Computed values

Within PET-OMat-S (machine-learned potential), Cu4MnSe4 (I-42m, #121) is found to have a lowest zone-center optical phonon frequency (negative if imaginary) of 62.99 1/cm.
Cu3AuIn8 (P422, #89) was studied in r²SCAN, where its near-Fermi-level density of states (DOS, window half-width ≈ 0.4 eV) equals 0.326 states/eV per atom and its mixing energy relative to AuIn2 and CuIn2 in the I4/mcm structure equals -4.492 meV per atom.
Within WC, CsLaIn2I6 (R3, #146) (remark: doubtful: it includes the strain energy of another functional's geometry) is found to have an enthalpy of formation of -1.22 eV/atom.
Within TM, the (111) surface of RhO2 (Pa-3) (8.3 Å film) is found to have a work function of 6.45 eV.
Within PBEsol, the (110) surface of Rh4CoAl5 (P4/mmm) (8.3 Å film) is found to have a magnetization M of 0.02 μ_B/atom.
Within PBEsol, LiPrO2 (P2_1/c, #14) is found to have a max. atomic spin moment ms of 1.848 μB.
a MnFe2Co(110) slab (Pmm2, #25) (d_slab = 5.7 Å) was studied in r²SCAN, where its magnetization M equals 2.89 μ_B/atom.
Within HSE06, Ni substituting for Cu in ZrCuGe2 (P4/nmm) (1 in 8) is found to have a near-Fermi-level density of states (DOS, window half-width ≈ 0.4 eV) of 0.351 states/eV per atom.
Within r²SCAN+SOC, a Ca2Pd3Sb(10-10) slab (P6_3/mmc, #194) (d_slab = 9.7 Å) is found to have a work function of 2.90 eV.
S-site P in Pb2SnSTe2 (P-3m1, #164) (on 1 of 4 sublattice sites) was studied in HSE06 (remark: doubtful: it includes the strain energy of another functional's geometry), where its substitutional energy equals 1.61 eV.
Within revTPSS, CoPdNi2Si4 (Pm, #6) is found to have a near-Fermi-level density of states (DOS, window half-width ≈ 0.4 eV) of 0.286 states/eV per atom.
Al-site Si (site 1 of 4) in SrLa3Al8 (P3m1, #156) (on 1 of 24 sublattice sites) was studied in SCAN+rVV10 (remark: doubtful: it includes the strain energy of another functional's geometry), where its substitutional energy equals -0.03 eV.
The (100) surface of WRhPt (I4mm) (6.9 Å film) was studied in r²SCAN, where its work function equals 4.69 eV.
Within r²SCAN+SOC, Nb7ReRh8 (Fmmm, #69) (pair in the close arrangement) (remark: doubtful: it includes the strain energy of another functional's geometry) is found to have an energy change ΔE on forming the pair from isolated defects of 0.481 eV.
Within HSE06, Ti-site Ag in L12 TiIr3 (on 1 of 8 sublattice sites) is found to have a substitutional energy of 5.97 eV.
Al-site In in Cr3Si-type Mo3Al (25% In doping) was studied in HSE06, where its near-Fermi-level density of states (DOS, window half-width ≈ 0.4 eV) equals 0.373 states/eV per atom.
Within PBEsol, Rh3Co7 (Amm2, #38) is found to have an a of 4.076 Å, a cell length b of 12.80 Å, a lattice parameter c of 4.418 Å, a density of 10.39 g cm⁻³, a mean distance to the closest neighbouring atom of 2.490 Å and a minimum distance between any two atoms of 2.466 Å.
a TaRh5Ga4(110) slab (P4/mmm, #123) (d_slab = 4.1 Å) was studied in HSE06, where its theoretical bandgap energy equals 0.00 eV.
Within r²SCAN, a MnFeAl4(101) slab (P4/mmm, #123) (d_slab = 5.6 Å) (remark: doubtful) is found to have a work function of 4.34 eV.
an IrPdGe(100) slab (P4/nmm, #129) (d_slab = 9.6 Å) was studied in r²SCAN, where its work function equals 5.02 eV.
Within LDA, a neutral As-on-Sn antisite in Y10Sn3As3 (P-62m) (32-atom cell, from the pure elements) (remark: doubtful: it includes the strain energy of another functional's geometry) is found to have an energy of formation of -0.74 eV.
Within vdW-DF-C09, TaMnCo2 (Fm-3m, #225) is found to have a magnetization M of 1.44 μ_B/atom.
Within vdW-DF, a BaSrMgIn(110) slab (F-43m, #216) (d_slab = 8.8 Å) (remark: doubtful) is found to have a near-Fermi-level density of states (DOS, window half-width ≈ 0.2 eV) of 0.921 states/eV per atom.
Zr substituting for Hf in MgHfPd2 (Fm-3m) (1 in 8) was studied in HISS, where its near-Fermi-level density of states (DOS, window half-width ≈ 0.4 eV) equals 0.479 states/eV per atom.